Calculated properties

Compound	Space group	System	Functional	Remark	Isotropic ⁶⁹Ga hyperfine coupling a [MHz]	Axial ⁶⁹Ga hyperfine coupling b (A∥ = a + 2b) [MHz]
hexagonal GaN	-	vacancy–scandium defect pair (Va_Ga–Sc_Ga), charge -2, spin 1/2, about C1 symmetry, nucleus: Ga with 4 N at 1.92 to 1.95 Å, 1.93 Å from the atom with the most spin	hybrid DFT (HSE06)	the isotropic part lacks core polarization	-96.9	3.21
β-Ga2O3	C2/m	Cl on O's site next to Mg on Ga's site, charge +1, spin 1/2, on the O site with 3 Ga at a mean 1.91 Å and the Ga site with 6 O at a mean 2.00 Å, about C1 symmetry, nucleus: Ga with 4 O at 1.81 to 1.92 Å, 1.92 Å from the atom with the most spin	r2SCAN on HSE06 geometries	the isotropic part lacks core polarization; in a test radical the isotropic part was over 25% off the all-electron value	-79.0	1.99
cubic GaAs	-	vacancy–gallium defect pair (Va_As–Ga_As), charge +2, spin 1/2, about Cs symmetry, nucleus: Ga with 1 Ga at 2.45 Å and 3 As at 2.47 to 2.50 Å, 2.45 Å from the atom with the most spin	hybrid DFT (HSE06)	probably depends on the cell's size; the isotropic part lacks core polarization	-44.1	0.66
theta-Al2O3	C2/m	Ga on Al's site next to Si on Al's site, charge 0, spin 1/2, on the Al site with 4 O at a mean 1.77 Å and the Al site with 4 O at a mean 1.77 Å, about C1 symmetry, nucleus: Ga with 4 O at 1.84 to 1.95 Å, part of the defect, 2.56 Å from the atom with the most spin	DD-PBE0 on HSE06 geometries	this charge is never the stable one; the isotropic part lacks core polarization	1627	52.5
4H-SiC	P6_3mc	magnesium–gallium defect pair (Mg_Si–Ga_Si), 4H polytype, charge -1, spin 1, on the hexagonal site of Si and the quasi-cubic site of Si, about C1 symmetry, nucleus: Ga with 4 C at 1.98 to 1.99 Å, part of the defect, 1.98 Å from the atom with the most spin	hybrid DFT (HSE06)	the ground state is unsure; the isotropic part lacks core polarization	-48.2	2.61
zinc-blende GaP	F-43m	lithium-on-gallium substitution (Li_Ga), charge -1, spin 1/2, about C3v symmetry, nucleus: Ga with 4 P at 2.33 to 2.38 Å, 6.01 Å from the atom with the most spin, mean of 3 alike	PBEsol on HSE06 geometries	rough, as it's sensitive to the k-mesh; the isotropic part lacks core polarization	3.70	3.56